Relaxed structures from a DFT study of interstitial Ge at the 90° Shockley partial in Si (Fd-3m)

They can include metastable forms and reference structures, such as a clean host or a free molecule. Learned potentials proposed many of the starting structures, and made any amorphous part.

The defect in the dipole's cell (GeSi576, charge -1, net moment 1 μB), relaxed in r2SCAN:
577
Lattice="18.8602 -18.9094 0.0129 21.0645 18.9094 -0.0214 0 0 15.3992" pbc="T T T"
Si 19.652 -16.152 0.017
Si 21.838 -15.355 0.019
Si 21.741 -13 0.013
Si 17.313 -12.191 0.01
Si 23.923 -12.175 0.012
Si 17.271 -9.827 0.009
Si 23.886 -9.839 0.009
Si 19.493 -9.048 0.01
Si 19.514 -6.688 0.012
Si 26.087 -6.737 0
Si 28.296 -6.006 0.018
Si 8.257 -5.891 0.006
Si 15.067 -5.891 0.004
Si 21.738 -5.903 0.011
Si 28.332 -3.694 0.014
Si 34.757 -3.57 0.017
Si 15.16 -3.527 0.004
Si 21.839 -3.544 0.014
Si 3.68 -2.765 0.02
Si 17.431 -2.753 0.007
Si 24.067 -2.75 0.009
Si 17.727 -0.404 0.016
Si 1.101 0.395 0.034
Si 19.965 0.398 0.002
Si 20.264 2.747 0.01
Si 7.347 2.788 0.003
Si 13.746 2.896 0.019
Si 22.52 3.531 0.011
Si 15.953 3.612 0.01
Si 29.396 5.786 -0.008
Si 16.016 5.948 0.011
Si 22.627 5.891 0.006
Si 18.227 6.718 0.005
Si 24.879 6.654 0.008
Si 31.634 6.652 -0.013
Si 24.9 9.025 0.001
Si 11.641 9.071 -0.007
Si 18.245 9.066 0.008
Si 27.136 9.807 0.007
Si 13.837 9.863 0.03
Si 20.455 9.851 0
Si 20.417 12.208 -0.001
Si 27.105 12.187 -0.003
Si 15.99 12.991 0.007
Si 22.63 12.989 -0.005
Si 22.535 15.349 -0.005
Si 18.076 16.153 0
Si 30.471 -2.815 0.057
Si 3.362 -0.403 0.083
Si 7.633 0.424 0.072
Si 13.795 12.207 0.06
Si 13.341 0.616 0.265
Si 11.132 0.618 1.258
Si 31.279 0.422 1.612
Si 11.714 -3.428 1.806
Si 10.581 2.869 1.763
Si 16.34 -16.133 1.937
Si 18.54 -15.343 1.943
Si 18.432 -12.987 1.937
Si 25.032 -12.961 1.924
Si 13.967 -12.182 1.932
Si 20.636 -12.204 1.937
Si 13.927 -9.812 1.925
Si 20.592 -9.85 1.934
Si 27.189 -9.815 1.909
Si 9.434 -9.051 1.935
Si 22.796 -9.06 1.937
Si 29.409 -9.084 1.933
Si 16.158 -9.031 1.937
Si 29.392 -6.762 1.94
Si 16.173 -6.665 1.941
Si 22.808 -6.715 1.937
Si 9.433 -6.646 1.925
Si 18.414 -5.896 1.939
Si 25.017 -5.947 1.93
Si 11.683 -5.827 1.867
Si 25.085 -3.606 1.932
Si 4.834 -3.545 1.947
Si 18.508 -3.536 1.944
Si 27.303 -2.894 1.946
Si 20.753 -2.751 1.936
Si 14.048 -2.701 1.909
Si 27.546 -0.565 1.922
Si 21.01 -0.399 1.934
Si 33.441 -0.42 1.894
Si 23.27 0.38 1.896
Si 37.726 0.415 1.915
Si 23.627 2.722 1.926
Si 30.69 2.697 1.869
Si 4.086 2.757 1.934
Si 16.966 2.759 1.938
Si 19.194 3.548 1.934
Si 25.937 3.451 1.916
Si 6.236 3.606 1.906
Si 32.901 3.564 1.909
Si 12.714 3.733 1.923
Si 26.01 5.832 1.919
Si 19.3 5.904 1.929
Si 32.812 5.921 1.916
Si 12.738 6.04 1.931
Si 28.281 6.582 1.936
Si 21.527 6.693 1.926
Si 8.349 6.771 1.865
Si 14.949 6.752 1.933
Si 28.279 8.992 1.924
Si 14.947 9.082 1.939
Si 21.557 9.053 1.925
Si 23.785 9.834 1.921
Si 17.147 9.863 1.928
Si 17.104 12.209 1.926
Si 23.756 12.2 1.921
Si 19.3 12.999 1.922
Si 25.98 12.997 1.921
Si 19.201 15.352 1.917
Si 21.393 16.143 1.916
Si 21.092 18.504 1.923
Si 31.552 -5.885 1.999
Si 31.475 -3.519 2.048
Si 33.667 -2.773 1.951
Si 7.056 -2.712 1.955
Si 14.52 -0.373 2.009
Si 4.49 0.41 2.003
Si 16.735 0.404 1.962
Si 6.8 -0.344 2.108
Si 29.487 0.201 2.945
Si 11.232 -0.344 3.463
Si 9.474 3.684 3.698
Si 26.084 -9.081 3.844
Si 12.781 -9.027 3.843
Si 12.789 -6.63 3.824
Si 10.654 -2.651 3.753
Si 36.685 -0.391 3.847
Si 26.461 0.295 3.815
Si 1.112 0.401 3.85
Si 34.446 0.421 3.816
Si 13.687 2.784 3.828
Si 34.05 2.769 3.842
Si 29.412 3.228 3.846
Si 22.524 3.534 3.843
Si 36.264 3.566 3.845
Si 22.635 5.897 3.845
Si 9.456 6.009 3.766
Si 31.623 6.637 3.842
Si 24.888 6.664 3.833
Si 18.234 9.047 3.847
Si 24.916 9.042 3.838
Si 20.445 9.839 3.848
Si 27.158 9.837 3.836
Si 20.409 12.196 3.844
Si 27.148 12.234 3.838
Si 22.619 12.98 3.843
Si 22.517 15.338 3.84
Si 18.1 16.155 3.844
Si 19.659 -16.148 3.87
Si 21.843 -15.347 3.871
Si 15.098 -12.981 3.859
Si 21.74 -12.997 3.863
Si 17.314 -12.198 3.864
Si 23.931 -12.202 3.859
Si 10.552 -9.873 3.857
Si 23.885 -9.861 3.858
Si 17.271 -9.837 3.86
Si 19.491 -9.059 3.861
Si 26.072 -6.758 3.858
Si 19.51 -6.701 3.861
Si 28.288 -6.057 3.868
Si 15.049 -5.867 3.864
Si 21.729 -5.915 3.862
Si 8.32 -5.812 3.859
Si 28.27 -3.755 3.89
Si 21.819 -3.562 3.859
Si 34.79 -3.573 3.858
Si 15.116 -3.491 3.872
Si 8.308 -3.396 3.852
Si 3.655 -2.773 3.862
Si 24.04 -2.788 3.858
Si 17.406 -2.741 3.87
Si 3.342 -0.411 3.869
Si 17.695 -0.39 3.928
Si 24.24 -0.434 3.851
Si 13.427 0.426 3.902
Si 19.955 0.399 3.882
Si 27.023 2.615 3.852
Si 20.268 2.748 3.857
Si 7.303 2.89 3.858
Si 15.902 3.559 3.857
Si 29.403 5.713 3.858
Si 15.994 5.912 3.855
Si 18.209 6.695 3.851
Si 11.648 6.776 3.853
Si 11.64 9.095 3.859
Si 13.847 9.853 3.859
Si 13.817 12.187 3.869
Si 16.005 12.988 3.852
Si 30.397 -2.878 4.081
Si 7.712 0.6 4.124
Si 29.734 -0.777 4.975
Si 9.912 0.607 5.127
Si 10.452 2.851 5.63
Si 11.702 -3.437 5.739
Si 27.496 -0.68 5.676
Si 33.441 -0.435 5.73
Si 25.894 3.492 5.746
Si 28.257 6.612 5.747
Si 8.361 6.744 5.717
Si 16.334 -16.145 5.797
Si 18.536 -15.353 5.799
Si 18.429 -12.996 5.793
Si 25.029 -12.95 5.798
Si 13.951 -12.203 5.781
Si 20.633 -12.212 5.792
Si 20.584 -9.86 5.79
Si 13.917 -9.829 5.768
Si 27.194 -9.834 5.763
Si 9.429 -9.055 5.779
Si 22.787 -9.076 5.785
Si 29.4 -9.073 5.797
Si 16.15 -9.047 5.782
Si 29.393 -6.754 5.808
Si 9.429 -6.654 5.782
Si 16.172 -6.681 5.78
Si 22.789 -6.736 5.789
Si 24.994 -5.981 5.787
Si 31.604 -6.024 5.84
Si 18.413 -5.907 5.785
Si 11.675 -5.834 5.761
Si 25.013 -3.657 5.799
Si 4.818 -3.562 5.777
Si 18.511 -3.549 5.785
Si 27.21 -2.968 5.805
Si 20.756 -2.757 5.786
Si 33.7 -2.798 5.784
Si 7.026 -2.716 5.768
Si 14.007 -2.695 5.821
Si 21.016 -0.404 5.797
Si 4.327 0.402 5.821
Si 23.242 0.395 5.781
Si 37.773 0.41 5.759
Si 23.603 2.738 5.771
Si 30.656 2.651 5.846
Si 4.089 2.767 5.783
Si 16.952 2.754 5.786
Si 19.187 3.542 5.778
Si 32.874 3.519 5.782
Si 6.244 3.625 5.802
Si 12.664 3.586 5.755
Si 12.708 5.931 5.762
Si 19.297 5.902 5.776
Si 25.99 5.862 5.76
Si 32.793 5.888 5.768
Si 14.917 6.71 5.775
Si 21.528 6.684 5.77
Si 21.556 9.045 5.77
Si 28.268 9.01 5.757
Si 14.932 9.053 5.78
Si 17.141 9.831 5.771
Si 23.785 9.822 5.764
Si 17.11 12.176 5.764
Si 23.75 12.188 5.764
Si 19.303 12.987 5.77
Si 25.972 12.981 5.76
Si 19.212 15.343 5.766
Si 21.405 16.141 5.77
Si 21.153 18.51 5.773
Si 31.582 -3.711 5.892
Si 6.533 -0.38 5.88
Si 16.572 0.412 5.853
Si 14.254 -0.333 5.951
Si 31.276 0.373 6.224
Si 9.814 -0.376 7.311
Si 10.402 -2.684 7.597
Si 26.611 0.329 7.607
Si 34.512 0.354 7.642
Si 9.47 3.672 7.589
Si 9.446 5.994 7.643
Si 19.666 -16.151 7.723
Si 21.849 -15.35 7.722
Si 15.079 -12.998 7.711
Si 21.75 -12.993 7.716
Si 17.3 -12.204 7.716
Si 23.932 -12.165 7.715
Si 10.547 -9.871 7.708
Si 17.261 -9.84 7.713
Si 23.9 -9.825 7.712
Si 12.782 -9.055 7.694
Si 19.484 -9.057 7.714
Si 26.107 -9.045 7.69
Si 12.807 -6.669 7.673
Si 19.504 -6.697 7.716
Si 26.12 -6.707 7.707
Si 8.255 -5.89 7.704
Si 15.061 -5.896 7.706
Si 21.728 -5.911 7.715
Si 28.336 -5.945 7.728
Si 21.814 -3.552 7.721
Si 28.375 -3.603 7.737
Si 34.807 -3.63 7.688
Si 8.18 -3.516 7.697
Si 15.156 -3.53 7.707
Si 3.682 -2.769 7.719
Si 17.426 -2.754 7.711
Si 24.039 -2.767 7.718
Si 17.721 -0.403 7.721
Si 24.337 -0.416 7.671
Si 36.733 -0.41 7.677
Si 1.129 0.397 7.748
Si 19.957 0.4 7.711
Si 20.259 2.749 7.707
Si 27.003 2.678 7.659
Si 34.029 2.699 7.707
Si 7.347 2.785 7.702
Si 13.747 2.895 7.718
Si 29.327 3.42 7.687
Si 22.515 3.535 7.701
Si 36.239 3.547 7.704
Si 15.954 3.614 7.707
Si 29.36 5.815 7.685
Si 22.624 5.894 7.699
Si 16.016 5.951 7.704
Si 31.609 6.636 7.688
Si 11.65 6.736 7.684
Si 18.228 6.718 7.702
Si 24.875 6.656 7.691
Si 24.897 9.026 7.693
Si 11.645 9.057 7.693
Si 18.245 9.065 7.701
Si 13.854 9.811 7.721
Si 20.458 9.846 7.697
Si 27.134 9.805 7.687
Si 13.833 12.136 7.749
Si 20.42 12.201 7.696
Si 27.102 12.185 7.688
Si 16.019 12.944 7.691
Si 22.632 12.984 7.693
Si 22.537 15.343 7.694
Si 18.107 16.133 7.692
Si 30.598 -2.864 7.835
Si 3.379 -0.405 7.79
Si 7.631 0.422 7.772
Si 13.342 0.615 7.965
Si 31.183 -0.626 8.356
Si 11.132 0.616 8.957
Si 33.352 -0.607 9.426
Si 11.712 -3.425 9.506
Si 10.582 2.866 9.462
Si 16.345 -16.148 9.637
Si 18.542 -15.346 9.642
Si 18.434 -12.99 9.637
Si 25.032 -12.965 9.625
Si 13.9 -12.259 9.632
Si 20.639 -12.2 9.637
Si 13.891 -9.866 9.625
Si 20.598 -9.844 9.634
Si 27.187 -9.826 9.611
Si 16.13 -9.065 9.638
Si 29.404 -9.104 9.629
Si 9.429 -9.044 9.632
Si 22.804 -9.046 9.637
Si 29.394 -6.787 9.637
Si 16.157 -6.688 9.642
Si 22.824 -6.697 9.636
Si 9.431 -6.641 9.624
Si 18.401 -5.909 9.641
Si 25.037 -5.916 9.629
Si 11.681 -5.824 9.566
Si 25.117 -3.565 9.633
Si 4.832 -3.55 9.648
Si 18.497 -3.544 9.648
Si 33.746 -2.904 9.635
Si 20.743 -2.753 9.645
Si 14.047 -2.699 9.61
Si 21.012 -0.4 9.639
Si 27.532 -0.442 9.579
Si 23.276 0.388 9.613
Si 37.738 0.402 9.616
Si 23.614 2.735 9.623
Si 4.091 2.754 9.636
Si 16.967 2.764 9.639
Si 32.736 3.371 9.614
Si 25.912 3.478 9.617
Si 6.239 3.603 9.607
Si 19.196 3.552 9.637
Si 12.716 3.728 9.623
Si 32.724 5.791 9.609
Si 19.299 5.909 9.631
Si 25.99 5.855 9.616
Si 12.741 6.034 9.631
Si 28.251 6.626 9.626
Si 14.955 6.738 9.636
Si 21.529 6.692 9.627
Si 8.348 6.762 9.565
Si 28.266 9.022 9.618
Si 14.957 9.062 9.646
Si 21.556 9.052 9.626
Si 23.786 9.83 9.621
Si 17.154 9.852 9.631
Si 17.114 12.195 9.631
Si 23.754 12.197 9.623
Si 19.309 12.987 9.624
Si 25.98 12.991 9.619
Si 19.21 15.337 9.62
Si 21.398 16.136 9.618
Si 21.103 18.498 9.625
Si 31.593 -6.037 9.702
Si 27.334 -2.8 9.655
Si 7.054 -2.714 9.656
Si 14.52 -0.371 9.712
Si 4.495 0.407 9.711
Si 16.734 0.409 9.667
Si 30.371 2.643 9.666
Si 31.578 -3.721 9.753
Si 6.803 -0.346 9.812
Si 29.73 0.345 9.836
Si 11.23 -0.343 11.164
Si 34.317 0.339 11.416
Si 9.475 3.68 11.398
Si 15.077 -13.01 11.549
Si 26.087 -9.072 11.541
Si 12.776 -9.031 11.54
Si 12.787 -6.632 11.521
Si 10.652 -2.649 11.453
Si 36.609 -0.41 11.49
Si 26.547 0.335 11.545
Si 34.008 2.704 11.512
Si 13.688 2.785 11.53
Si 36.228 3.533 11.524
Si 9.456 6.003 11.466
Si 31.613 6.635 11.538
Si 24.886 6.666 11.547
Si 24.914 9.044 11.545
Si 27.154 9.845 11.544
Si 27.145 12.238 11.541
Si 22.619 12.976 11.548
Si 22.514 15.334 11.546
Si 18.104 16.145 11.544
Si 19.664 -16.15 11.566
Si 21.847 -15.346 11.569
Si 21.743 -12.996 11.561
Si 17.298 -12.212 11.557
Si 23.933 -12.198 11.558
Si 10.548 -9.872 11.551
Si 23.89 -9.855 11.557
Si 17.265 -9.848 11.556
Si 19.488 -9.06 11.558
Si 19.514 -6.7 11.558
Si 26.083 -6.744 11.554
Si 28.295 -6.04 11.553
Si 15.046 -5.869 11.564
Si 21.737 -5.905 11.559
Si 8.319 -5.81 11.559
Si 28.317 -3.733 11.562
Si 34.807 -3.608 11.591
Si 15.115 -3.492 11.572
Si 21.836 -3.549 11.558
Si 8.306 -3.395 11.553
Si 3.653 -2.778 11.565
Si 24.063 -2.758 11.557
Si 17.404 -2.74 11.573
Si 3.339 -0.415 11.575
Si 17.701 -0.389 11.63
Si 24.306 -0.405 11.554
Si 1.106 0.397 11.557
Si 13.425 0.428 11.603
Si 19.966 0.4 11.59
Si 20.272 2.75 11.562
Si 26.991 2.676 11.57
Si 7.304 2.886 11.559
Si 29.32 3.438 11.609
Si 22.53 3.534 11.556
Si 15.904 3.561 11.562
Si 29.357 5.826 11.575
Si 15.995 5.914 11.565
Si 22.634 5.898 11.551
Si 18.211 6.698 11.558
Si 11.648 6.767 11.552
Si 11.641 9.084 11.557
Si 18.233 9.051 11.559
Si 13.857 9.816 11.575
Si 20.446 9.837 11.554
Si 13.835 12.136 11.603
Si 20.407 12.194 11.554
Si 16.013 12.961 11.566
Si 30.462 -2.887 11.652
Si 7.713 0.597 11.827
Si 29.903 -0.621 11.947
Si 9.912 0.607 12.83
Si 27.793 -0.6 13.318
Si 10.453 2.851 13.332
Si 11.702 -3.435 13.438
Si 33.43 -0.425 13.426
Si 31.256 0.396 13.447
Si 37.699 0.399 13.43
Si 8.36 6.743 13.414
Si 16.327 -16.147 13.473
Si 18.53 -15.354 13.485
Si 18.427 -12.995 13.484
Si 25.028 -12.951 13.496
Si 13.955 -12.197 13.472
Si 20.633 -12.207 13.486
Si 20.591 -9.85 13.485
Si 13.921 -9.824 13.463
Si 27.192 -9.836 13.459
Si 9.432 -9.05 13.479
Si 22.797 -9.058 13.48
Si 29.399 -9.075 13.488
Si 16.154 -9.043 13.478
Si 29.386 -6.757 13.494
Si 9.431 -6.65 13.479
Si 16.177 -6.677 13.476
Si 22.812 -6.71 13.483
Si 31.585 -5.986 13.522
Si 18.419 -5.903 13.482
Si 25.02 -5.933 13.478
Si 11.676 -5.831 13.459
Si 4.818 -3.563 13.48
Si 25.088 -3.591 13.484
Si 18.521 -3.544 13.482
Si 27.303 -2.885 13.476
Si 20.769 -2.751 13.485
Si 33.671 -2.786 13.484
Si 7.025 -2.716 13.47
Si 14.007 -2.693 13.52
Si 21.051 -0.401 13.497
Si 4.326 0.401 13.522
Si 23.29 0.392 13.493
Si 23.616 2.739 13.488
Si 30.658 2.688 13.461
Si 4.088 2.766 13.483
Si 16.954 2.753 13.489
Si 19.19 3.542 13.482
Si 25.905 3.493 13.496
Si 32.877 3.528 13.452
Si 6.243 3.624 13.501
Si 12.664 3.588 13.457
Si 12.708 5.933 13.466
Si 19.298 5.902 13.481
Si 25.99 5.865 13.48
Si 32.8 5.895 13.457
Si 28.247 6.644 13.493
Si 14.916 6.711 13.49
Si 21.529 6.684 13.478
Si 21.557 9.045 13.476
Si 28.265 9.032 13.476
Si 14.93 9.054 13.507
Si 17.137 9.838 13.486
Si 23.786 9.821 13.472
Si 17.101 12.186 13.492
Si 23.75 12.188 13.469
Si 19.296 12.994 13.478
Si 25.972 12.981 13.467
Si 19.2 15.352 13.479
Si 21.395 16.143 13.474
Si 21.105 18.508 13.459
Si 31.536 -3.666 13.565
Si 6.532 -0.38 13.583
Si 16.573 0.412 13.553
Si 14.254 -0.332 13.65
Si 9.815 -0.376 15.012
Ge 30.003 -0.469 15.23
Si 10.403 -2.685 15.297
Si 26.74 0.294 15.285
Si 9.47 3.677 15.289
Si 9.447 6 15.343
Si 15.097 -12.974 15.403
Si 10.556 -9.861 15.404
Si 26.089 -9.066 15.385
Si 12.792 -9.044 15.39
Si 12.812 -6.662 15.37
Si 8.182 -3.518 15.397
Si 24.408 -0.404 15.386
Si 36.685 -0.391 15.383
Si 34.461 0.411 15.356
Si 27.068 2.65 15.386
Si 34.058 2.763 15.381
Si 29.406 3.38 15.381
Si 36.265 3.571 15.382
Si 11.65 6.748 15.384
